Simulation summary

| formula | functional | energy of the quartet relative to the doublet [kJ/mol] |
|---|---|---|
| gaseous Co(EtCp)2 | ωB97M-V//ωB97X-D3(BJ) | 13.8 |